Computed values

* tetragonal Y2La2Ge2O in I4/mmm, (100)-oriented surface, 4.5 Å film: r2SCAN+D3(BJ)-ATM average DOS within approximately ±0.2 eV of the Fermi level 0.861 states/eV per atom
* monoclinic Ni5Pt2Co2 in C2/m: PBEsol average DOS within approximately ±0.2 eV of the Fermi level 1.246 states/eV per atom, spin polarisation near the Fermi level -69.09 %, Voigt–Reuss–Hill shear modulus 109.5 GPa, polycrystalline Young's modulus (Hill) 285.3 GPa, maximum local spin moment 1.832 μ_B, VRH Poisson's ratio 0.303
* rhombohedral SnIn3Au3 in R-3, (10-11)-oriented surface, 13.1 Å film: PBEsol (remark: doubtful) average DOS within approximately ±0.2 eV of the Fermi level 0.401 states/eV per atom
* hexagonal GaNiTi4N2 in P-6m2: r2SCAN average DOS within approximately ±0.2 eV of the Fermi level 0.665 states/eV per atom
* trigonal Ga2Pd2YBa in P-3m1: r2SCAN+SOC average DOS within approximately ±0.2 eV of the Fermi level 0.731 states/eV per atom
* cubic Al2Hf6N in Fm-3m, (111)-oriented surface, 15.0 Å film: HSE06 average DOS within approximately ±0.2 eV of the Fermi level 0.587 states/eV per atom
* Hf2GaN in P63/mmc, (10-10) surface, 11.0 Å film: HSE12 average DOS within approximately ±0.2 eV of the Fermi level 0.293 states/eV per atom
* orthorhombic Hf4CN in Cmmm, (010)-oriented surface, 15.1 Å film: HSE06 average DOS within approximately ±0.2 eV of the Fermi level 0.370 states/eV per atom
* NbIr in P21/m, (001) surface, 14.6 Å film: HSE06 average DOS within approximately ±0.2 eV of the Fermi level 0.565 states/eV per atom
* Rh2Sc3, (0001) film, about 11 Å thick, with Zr for the outermost Sc: PBEsol average DOS within approximately ±0.2 eV of the Fermi level 0.791 states/eV per atom
* perovskite NbCaO3, (001)-oriented surface, 8.2 Å film: r2SCAN average DOS within approximately ±0.2 eV of the Fermi level 0.356 states/eV per atom
* monoclinic Al2Ni in C2/m, (100)-oriented surface, 12.8 Å film: r2SCAN (remark: doubtful) average DOS within approximately ±0.2 eV of the Fermi level 0.505 states/eV per atom
* Rh5V, (010) film, about 11 Å thick: r2SCAN average DOS within approximately ±0.2 eV of the Fermi level 0.952 states/eV per atom
* tetragonal Au3Ca2Sr in P4/mmm, (101)-oriented surface, 6.9 Å film: rev-vdW-DF2 average DOS within approximately ±0.2 eV of the Fermi level 0.551 states/eV per atom
* Fe5PtPd3Ni in P4mm, (110) surface, 3.7 Å film: HSE06 average DOS within approximately ±0.2 eV of the Fermi level 0.320 states/eV per atom, spin polarisation near the Fermi level -32.90 %, maximum local spin moment 3.598 μ_B
* IrCo2Ga in F-43m, (110) surface, 8.2 Å film: PBEsol average DOS within approximately ±0.2 eV of the Fermi level 1.311 states/eV per atom, spin polarisation near the Fermi level -65.05 %, maximum local spin moment 1.866 μ_B
* tetragonal RuTaHf2 in P4/mmm, (110)-oriented surface, 9.1 Å film: r2SCAN average DOS within approximately ±0.2 eV of the Fermi level 0.830 states/eV per atom
* tetragonal Zn5Ni4Ir in P4/mmm, (110)-oriented surface, 4.1 Å film: r2SCAN (remark: doubtful) average DOS within approximately ±0.2 eV of the Fermi level 0.569 states/eV per atom
* tetragonal ZrHfCSi in P4/mmm, (110)-oriented surface, 10.0 Å film: MS-B86bl average DOS within approximately ±0.2 eV of the Fermi level 0.176 states/eV per atom
* cubic SnZnRhRu in F-43m, (110)-oriented surface, 6.5 Å film: r2SCAN+rVV10 average DOS within approximately ±0.2 eV of the Fermi level 0.604 states/eV per atom
* triclinic InAu4Si in P-1, (100)-oriented surface, 8.9 Å film: LDA (remark: doubtful: the cells may differ in a second way, such as a distortion that only some of them made, so their differences needn't come from the stated change) average DOS within approximately ±0.2 eV of the Fermi level 0.348 states/eV per atom
* HfNiGe2 in P4/nmm, (100) surface, 9.5 Å film: SOGGA average DOS within approximately ±0.2 eV of the Fermi level 0.618 states/eV per atom
* tetragonal Mn4Cr3 in I4/mmm, (101)-oriented surface, 8.2 Å film: PBEsol average DOS within approximately ±0.2 eV of the Fermi level 1.301 states/eV per atom
* triclinic Ni2SeTe2 in P-1, (001)-oriented surface, 19.9 Å film: r2SCAN average DOS within approximately ±0.2 eV of the Fermi level 0.649 states/eV per atom